Simulation summary

rhombohedral AgIr$_2$Y$_4$ (space group R$\bar{3}$m, #166) by r2SCAN → width of the hyperbolic frequency range 0.00 eV, mean interband ε″ (800–2500 nm) 21
monoclinic La$_4$B$_4$Br$_5$ (space group C2/m, #12) by r²SCAN+rVV10 → width of the hyperbolic frequency range 0.82 eV, mean interband ε″ (800–2500 nm) 4.2
tetragonal ZnAu$_2$Sc$_2$ (space group P4/mbm, #127) by r2SCAN → width of the hyperbolic frequency range 0.00 eV, mean interband ε″ (800–2500 nm) 33
tetragonal Sn$_2$Ag$_2$La (space group P4/nmm, #129) by r2SCAN → width of the hyperbolic frequency range 0.00 eV, mean interband ε″ (800–2500 nm) 27
tetragonal In$_2$AuY (space group I4/mmm, #139) by r2SCAN → width of the hyperbolic frequency range 0.00 eV, mean interband ε″ (800–2500 nm) 57
tetragonal Ir$_9$Hf$_2$Sc (space group P4/mmm, #123) by r2SCAN → width of the hyperbolic frequency range 0.00 eV, mean interband ε″ (800–2500 nm) 42
rhombohedral Hf$_4$C$_2$S (space group R$\bar{3}$m, #166) by r2SCAN → width of the hyperbolic frequency range 0.00 eV, mean interband ε″ (800–2500 nm) 25
tetragonal Rh$_2$NiMg$_6$ (space group P4$_2$/mnm, #136) by r2SCAN → width of the hyperbolic frequency range 0.00 eV, mean interband ε″ (800–2500 nm) 32
orthorhombic AlZn$_2$Sr (space group Pnma, #62) by r2SCAN → width of the hyperbolic frequency range 0.00 eV, mean interband ε″ (800–2500 nm) 29
trigonal Zn$_2$Au$_2$MgSc (space group P$\bar{3}$m1, #164) by r2SCAN → width of the hyperbolic frequency range 0.00 eV, mean interband ε″ (800–2500 nm) 28
orthorhombic W$_2$LaB$_6$ (space group Immm, #71) by r2SCAN → width of the hyperbolic frequency range 0.00 eV, mean interband ε″ (800–2500 nm) 36
tetragonal Y$_5$SiTe$_4$ (space group I4/m, #87) by r²SCAN+rVV10 → width of the hyperbolic frequency range 0.00 eV, mean interband ε″ (800–2500 nm) 5.8
Sr3Cu2In3 (space group C2/m) by r2SCAN → width of the hyperbolic frequency range 0.00 eV, mean interband ε″ (800–2500 nm) 33
CuPdSe4 (space group C2/m) by r2SCAN → width of the hyperbolic frequency range 0.00 eV, mean interband ε″ (800–2500 nm) 56
monoclinic Ga$_2$Ni$_4$Mg$_3$ (space group C2/m, #12) by r2SCAN → width of the hyperbolic frequency range 0.00 eV, mean interband ε″ (800–2500 nm) 31
orthorhombic SnNiSrAs (space group Cmcm, #63) by r2SCAN → width of the hyperbolic frequency range 0.00 eV, mean interband ε″ (800–2500 nm) 28
Ni5GeB2 (space group I4/mcm) by r2SCAN → width of the hyperbolic frequency range 0.00 eV, mean interband ε″ (800–2500 nm) 39
monoclinic Cu$_3$S$_2$ (space group Cm, #8) by r2SCAN → width of the hyperbolic frequency range 0.05 eV, mean interband ε″ (800–2500 nm) 8.2
orthorhombic NiMg$_2$La (space group Cmcm, #63) by r2SCAN → width of the hyperbolic frequency range 0.00 eV, mean interband ε″ (800–2500 nm) 34
CaLa2Pd4Al3 (space group P-4m2) by r2SCAN → width of the hyperbolic frequency range 0.00 eV, mean interband ε″ (800–2500 nm) 37
orthorhombic ZnMg$_6$Sb (space group Amm2, #38) by r2SCAN → width of the hyperbolic frequency range 0.00 eV, mean interband ε″ (800–2500 nm) 76
monoclinic Zr$_2$Y$_3$CaN$_6$ (space group C2/m, #12) by r2SCAN → width of the hyperbolic frequency range 0.00 eV, mean interband ε″ (800–2500 nm) 1.2
tetragonal FeZrP (space group P4/nmm, #129) by r2SCAN → width of the hyperbolic frequency range 0.00 eV, mean interband ε″ (800–2500 nm) 44
NbRhAuZn (space group P4mm) by r2SCAN → width of the hyperbolic frequency range 0.00 eV, mean interband ε″ (800–2500 nm) 44